Ga5P3As2 in R3m, lattice parameters set to In5P3As2 values
functional: PBE
mean distance to the nearest neighbour: 2.589 Å
mean distance from the Ga site to its 4 nearest neighbours: 2.620 Å

graphite (C) in P63/mmc, +1% biaxial strain in the (0001) plane, other dimensions held
functional: rev-vdW-DF2
mean distance to the nearest neighbour: 1.438 Å
shortest distance from C to its first shell of neighbours: 1.438 Å
longest distance from C to its first shell of neighbours: 1.438 Å